hcp-Ru Σ7 (0001) twist GB with Co at the boundary, substituting for Ru, 2.26 solute atoms per nm² / LDA (remark: the functionals differ on the solute's moment) / magnetic moment of the Co solute 0.00 μB